Sc2AuGa2 (P4/mbm) was studied in r2SCAN meta-GGA, where its electrons per atom (filled shells, Sc 3d) equals 1.8, its band centre from the Fermi level (filled shells, Sc 3d) equals -1.62 eV, its electrons per atom (filled shells, Au 5d) equals 9.5, its band centre from the Fermi level (filled shells, Au 5d) equals -5.18 eV, its electrons per atom (filled shells, Ga 4s) equals 1.2 and its band centre from the Fermi level (filled shells, Ga 4s) equals -6.89 eV.

Within r2SCAN meta-GGA, Ni<sub>3</sub>Cu intermetallic (P-6m2) is found to have a colour CIELAB (L*) of 87, a colour CIELAB (a*) of -2, a colour CIELAB (b*) of 4 and a colour CIELAB (C*) of 5.